DFT results

Crystal, Space group, Case, Theory, Remark, Result
Hf3Ti2TaN6, R3m, -, r2SCAN, -, volume 11 Å³/atom
GeAs2Se4, R-3m, -, HSE06, -, calculated least direct gap 0.85 eV
half-Heusler ScNiSb, F-43m, -, r2SCAN, -, density 6.67 g/cm³; energy above competing phases -239 meV/atom; cohesive energy 4.73 eV/atom
MnPd7, Fm-3m, -, "phonons alone in PBEsol, with the spins held in order, at 300 K", -, phonon-limited mean free path of electrons at 300 K 18.4 nm; phonon-limited resistivity at 300 K 7.29 μΩ cm
MnFe3(PO4)4, Pc, -, Boltzmann equation in r2SCAN+U, -, "share of the lattice thermal conductivity that is tunnelling between modes at 300 K by the Boltzmann equation in r2SCAN+U 10.00 %; mean width of the phonons, as a share of their frequency, in r2SCAN+U at 300 K 1.8 %"
Ti4Ta2C5, C2/m, (10-1) surface, r2SCAN, -, surface energy 2.1 J/m2
Sc3Zr5N8, R-3m, -, r2SCAN, -, formation energy -2.0 eV/atom
MgMnS2, P-4m2, (100) surface, r2SCAN, -, surface energy 0.7 J/m2
PrY4PtAu4Ga30, P4/m, -, r2SCAN, 4f moments left out, net magnetic moment 0.0 μB/atom
Pt2InBi, P-6m2, -, r2SCAN+rVV10, -, volume 21 Å³/atom
LaScSe3, Pnma, -, r2SCAN, -, shear modulus 32 GPa; Young's modulus 82 GPa
ScZr2Nb12, I4/mmm, (001) surface, r2SCAN, -, surface energy 1.1 J/m2
Re8RuOs, Pm, -, time-dependent r2SCAN, -, main peak of electron energy loss by TDDFT 29.0 eV
rocksalt thorium monoselenide, -, -, "r2SCAN, intrinsic part, bands filled at 300 K", -, spin Hall conductivity in r2SCAN with the spin along its own flow 0 ħ/e S/cm; spin Hall conductivity in r2SCAN -271 ħ/e S/cm
Sr4Mg2B3C9O15N9, R3, -, HSE06, -, calculated band gap 5.9 eV
Ga8Sn3Te17, P4, -, r2SCAN+rVV10, -, calculated Kane energy of the transition across the least direct gap 0.97 eV
La3Cu3Bi4, I-43d, "temperature: 300, bands: hse06, carriers: holes, doping: 19", "AMSET without the carriers' screening of phonons (r2SCAN's bands fitted to HSE06's, with spin-orbit coupling)", -, Seebeck coefficient with 10¹⁹ holes per cm³ at 300 K by AMSET 327 μV/K; peak power factor with holes at 300 K by AMSET 68.7 μW/(cm K²); peak power factor with holes at 300 K by AMSET along the best axis 68.7 μW/(cm K²); ratio of the best axis's peak power factor with holes at 300 K by AMSET to the worst axis's at that doping 1.0; peak figure of merit with holes at 300 K for an assumed lattice 1.00
GeSi8C9, I-4m2, -, "r2SCAN, from the elastic constants", -, longitudinal sound speed of a polycrystal 11.69 km/s; shear sound speed of a polycrystal 7.46 km/s; Debye temperature from the elastic constants 1104 K
Dy4MgRu, F-43m, -, r2SCAN, 4f moments left out, net magnetic moment 0.0 μB/atom
NiBeSi, F-43m, "(111) surface, no spin", r2SCAN, -, surface energy 1.3 J/m2
HgAsO2, P21/c, "gap: G0W0, wavelength: 193, period: 100, width: 30, height: 150", "r2SCAN+rVV10 with the gap of G0W0 from r2SCAN, with independent particles", -, film's refractive index n at 193 nm 2.57; film's extinction coefficient k at 193 nm 1.46
Ti3Nb2C3N2, R3m, -, r2SCAN, -, volume 10 Å³/atom
Fe2IrAu5, P4/mmm, -, r2SCAN, -, density 16.84 g/cm³; energy above competing phases 40 meV/atom; cohesive energy 4.22 eV/atom; states at Fermi level 0.33 per eV per atom
RaNiO3, P63/mmc, temperature: 300, HSE06, -, lattice thermal conductivity in its best direction at 300 K by the Boltzmann equation in HSE06 56.98 W/(m K); mean lattice thermal conductivity with one isotope of each element at 300 K by the Boltzmann equation in HSE06 22.07 W/(m K); share of the heat-carrying phonons' scattering that is by four-phonon collisions at 300 K by the Boltzmann equation in HSE06 14.5 %; free path beyond which half of the heat is carried at 300 K by the Boltzmann equation in HSE06 33.8 nm; lattice thermal conductivity along a at 300 K by the Boltzmann equation in HSE06 1.78 W/(m K); lattice thermal conductivity along b at 300 K by the Boltzmann equation in HSE06 1.78 W/(m K)
ZrTiCl2, R3m, -, vdW-DF-cx, -, volume 21 Å³/atom
silver orthothiophosphate, Pmn21, -, "MPB, on r2SCAN with the gap of HSE06", -, shortest wavelength at which a waveguide's dispersion is anomalous 730 nm
GdBiFe2O6, Pmc21, -, "HSE06, on the structure from r2SCAN", -, electronic permittivity in HSE06 5.95
Mg13HgSi7, R3, "temperature: 300, bands: hse06, carriers: holes, doping: 19", r2SCAN's bands fitted to HSE06's (with spin-orbit coupling), -, "band gap of the bands used, in HSE06 with spin-orbit coupling 0.44 eV"
Pd3PtZn4, I4/mmm, spin-orbit: if heavy, "the bands' velocities (r2SCAN, with PBEsol's spin-orbit correction)", -, "plasma energy in r2SCAN, with any correction for spin-orbit coupling 6.74 eV"
SiSF8, R3m, -, r2SCAN+rVV10, -, net magnetic moment 0.0 μB/atom
Ca3InN, Pm-3m, -, r2SCAN, -, shear modulus 38 GPa; Young's modulus 91 GPa
HfTaNb2, Fm-3m, -, r2SCAN, -, formation energy 0.1 eV/atom